Computed values

non-crystalline Al2SiO5, reaction Al-O + HCl → Al-Cl + H-O of one molecule with one Al-O bond, in the product formed at one 1.92 Å bond chosen for its low-lying saddle point, between the attacked Al (bonded to 5 O) and the leaving O (bonded to 3 Al, at 124° and 127° to the bond)
functional: r2SCAN+rVV10
remark: a learned potential made the glass
Al···O separation of the attacked centre and the leaving atom: 2.86 Å
d(Al–Cl) between the attacked atom and the Cl from the molecule: 2.23 Å
d(Cl_molecule–H_transferred): 1.92 Å
distance of the transferred hydrogen atom from the leaving oxygen atom: 1.00 Å